DFT results

With DFT (r2SCAN), we obtain for TaPd2 intermetallic (space group No. 63) (+1.6% biaxial strain in the (001) plane, other dimensions held) an electronic density of states near the Fermi level (within about 0.2 eV) of 0.461 states/eV per atom.